First-principles data

* rhombohedral Fe₁₅GaGe₄ (R-3m, #166): DFT (r2SCAN) net spin moment 1.81 μB/atom
* NaCl-type caesium fluoride: r²SCAN+rVV10 net spin moment 0.00 μB/atom
* tetragonal FePt₆Zn (P4/mmm, #123): DFT (r2SCAN) net spin moment 0.60 μB/atom
* rhombohedral NdSb₃Te₆ (R3m, #160): r²SCAN+rVV10 (remark: 4f moments left out) net spin moment 0.00 μB/atom
* tetragonal Fe₆CoGe (P4/mmm, #123): DFT (r2SCAN) net spin moment 2.22 μB/atom
* titanium(IV) oxide(B): hybrid DFT (HSE06) net spin moment 0.00 μB/atom
* PtGeTe (P213): DFT (r2SCAN) net spin moment 0.00 μB/atom
* hexagonal Er₂Tc₃Os (P6₃/mmc, #194): DFT (r2SCAN) (remark: 4f moments left out) net spin moment 0.00 μB/atom
* monoclinic Sr₃Si₂As₄ (C2/c, #15): r²SCAN+rVV10 net spin moment 0.00 μB/atom
* trigonal Li₂TiN₂ (P-3m1, #164): DFT (r2SCAN) net spin moment 0.00 μB/atom
* monoclinic V₇W₂Mo₂ (C2/m, #12): DFT (r2SCAN) net spin moment 0.14 μB/atom
* tetragonal TaAu₄ (I4/m, #87): DFT (r2SCAN) net spin moment 0.00 μB/atom
* monoclinic Sc₃IrC₄ (C2/m, #12): DFT (r2SCAN) net spin moment 0.00 μB/atom
* tetragonal dihafnium nitride (P4₂/mnm, #136): DFT (r2SCAN) net spin moment 0.00 μB/atom
* orthorhombic LuMn₅Al₇ (Imm2, #44): DFT (r2SCAN) net spin moment 0.00 μB/atom
* cubic Cd₃BeTe₄ (P-43m, #215): r²SCAN+rVV10 net spin moment 0.00 μB/atom
* orthorhombic Nd₃CuSi₃ (Imm2, #44): DFT (r2SCAN) (remark: 4f moments left out; the magnetic order is undecided) net spin moment 0.22 μB/atom
* orthorhombic Zr₃CuO (Cmcm, #63): DFT (r2SCAN) net spin moment 0.00 μB/atom
* orthorhombic Ca₂PdSi (Amm2, #38): DFT (r2SCAN) net spin moment 0.00 μB/atom
* Th4NiGe8 (Pmm2): DFT (r2SCAN) net spin moment 0.00 μB/atom
* monoclinic Dy₇AlS₅ (C2/m, #12): DFT (r2SCAN) (remark: 4f moments left out) net spin moment 0.00 μB/atom
* tetragonal Ag₅Zn₄Al (P4/mmm, #123): revTPSS net spin moment 0.00 μB/atom
* D03 Fe₃Ga (Fm-3m, #225): DFT (r2SCAN) net spin moment 1.92 μB/atom
* TiO(SO4)·H2O (P212121): r²SCAN+rVV10 net spin moment 0.00 μB/atom